Simulation summary

crystal & space group & method & lattice parameter a [Å] & lattice constant b [Å] & unit-cell edge length c [Å] & mass per unit volume [g/cm3] & mean nearest-neighbor separation [Å] & smallest interatomic separation [Å] \\
\hline
V2AgO6 & No. 2 & GGA-PBEsol & 3.611 & 5.137 & 6.916 & 4.213 & 1.754 & 1.656 \\